First-principles data

Calculations on Be4CoSi [P-6m2, No. 187] with r2SCAN meta-GGA yield a bulk modulus of 156 GPa.